DFT results

We ran r²SCAN on the (0 0 1) surface plane of ZrPdIn2 (Cmcm) (10.4 Å thin film) and found that its E_surf is 1.49 J/m2. We ran HSE06 on Y substituting for Sc in CaMgScIn (F-43m) (1 in 8) and found that its DOS within ~0.4 eV of E_F is 0.486 states/eV per atom. When La3Y6In9Bi2Te16 (P1) (close pair) is calculated with PET-OMat-S (machine-learned potential), the defect pairing energy (negative when pairing is favourable) is 0.135 eV. We ran LDA on LaAg2O4 (I41/a) and found that its DOS within ~0.4 eV of E_F is 0.478 states/eV per atom. We ran MACE-MPA-0 (machine-learned potential) on the (1 0 0) surface plane of HfRhNiZn (I-4m2) (8.1 Å thin film) and found that its E_surf is 1.60 J/m2. When AgHg2InS4 (I-42m) is calculated with r²SCAN, the ΔE_f is -0.39 eV per atom. When the (0 1 0) surface plane of Bi2S2Se (Immm) (5.5 Å thin film) is calculated with HSE06, the calculated band gap E_g is 1.94 eV. We ran PET-OMAD-S (machine-learned potential) on V_Rh^{0} in RuRhPt6 (P4/mmm) (32 atoms per supercell, pure elements as reference) and found that its E_f is 0.87 eV. When Lu_In in hexagonal InGaO3 (P6_3/mmc) (1/6 substitution) is calculated with mBEEF (remark: doubtful: it includes the strain energy of another functional's geometry), the substitution energy is -4.87 eV. When Sn_Bi in BaCuBi (P6_3/mmc) (1/8 substitution) is calculated with r²SCAN, the substitution energy is 0.58 eV. We ran PBEsol on the (0 0 1) surface plane of AuAgIn (P4/nmm) (8.7 Å thin film) and found that its DOS within ~0.2 eV of E_F is 0.300 states/eV per atom. When strontium thiogallate (I422) is calculated with PBEsol, the B_0 is 39 GPa. When CuTi2O5 (C2/c) is calculated with r²SCAN, the unit-cell edge length a is 10.35 angstrom, the unit cell dimension b is 4.993 angstrom and the unit cell dimension c is 6.898 angstrom. When Mn_Co in CoPdP (P4/nmm) (1/8 substitution) is calculated with r²SCAN, the unit-cell edge length a is 3.599 angstrom, the unit cell dimension c is 5.789 angstrom, the doped-site bond distance d_avg, averaged over the 4 nearest neighbours is 2.179 angstrom and the relative change in volume per atom is 0.623 %. We ran r2SCAN+D3(BJ) on the (001) surface of Y2Au (Pnma) (13.3 Å film) and found that its DOS within ~0.2 eV of E_F is 0.943 states/eV per atom. When Mn_Co (site 2 of 4) in Co4PtNi3 (R3m) (6.25% Mn doping) is calculated with r²SCAN, the unit-cell edge length a is 2.552 angstrom, the unit cell dimension c is 49.16 angstrom, the doped-site bond distance d_avg, averaged over the 12 nearest neighbours is 2.546 angstrom and the relative change in volume per atom is 0.787 %.